| Compound | Symmetry | Case | Theory | Remark | E_form [eV] |
|---|---|---|---|---|---|
| wurtzite ZnTe | P63mc | neutral Zn interstitial, 36-atom cell, Zn-rich | MACE-MPA-0 (machine-learned potential) | - | 1.25 |
| WSSe | P3m1 | V_{Se}[0] defect (site 4 of 4), 36-atom supercell, referenced to the pure elements | PET-MAD-S 1.6 (machine-learned potential) | doubtful: it includes the strain energy of another functional's geometry | 2.83 |
| In2Al3SbAs4 | P1 | Sb_{Al}[0] defect (site 1 of 3), 30-atom supercell, referenced to the pure elements | r2SCAN+rVV10 | doubtful: it includes the strain energy of another functional's geometry | 2.14 |
| Cd3Se2Te | Cmc21 | V_{Te}[0] defect, 36-atom supercell, referenced to the pure elements | DFT-r2SCAN | - | 2.96 |
| SnGe7 | P3m1 | Sn_{Ge}[0] defect (site 2 of 7), 32-atom cell, Sn-rich growth conditions | DFT (LDA) | doubtful: it includes the strain energy of another functional's geometry | 0.14 |
| Si6Ge5Sn | P3m1 | V_{Si}[0] defect (site 4 of 6), 36-atom supercell, referenced to the pure elements | DFT (LDA) | doubtful: it includes the strain energy of another functional's geometry | 2.70 |
| InAl4Sb5 | Cm | V_{Al}[0] defect (site 4 of 4), 30-atom supercell, referenced to the pure elements | PET-OMat-S (machine-learned potential) | - | 1.69 |
| BaSrNb2O6 | P4/mmm | V_{O}[0] defect (site 2 of 3), 30-atom supercell, referenced to the pure elements | SevenNet-l3i5 (machine-learned potential) | - | 5.73 |
| Al4Se3S | Cm | Al_{S}[0] defect, 32-atom supercell, referenced to the pure elements | rev-vdW-DF2 | - | 4.58 |
| C2As2Te | P-3m1 | neutral C vacancy, 35-atom cell, from the pure elements | DFT (LDA) | doubtful: it includes the strain energy of another functional's geometry | -1.58 |
| Li2ZnOSe | P4/mmm | Se_{Zn}[0] defect, 40-atom supercell, referenced to the pure elements | DFT-r2SCAN | - | 3.42 |
| GaAl2PAs2 | P3m1 | V_{Ga}[0] defect, 24-atom supercell, referenced to the pure elements | PW91 | doubtful: it includes the strain energy of another functional's geometry | 2.92 |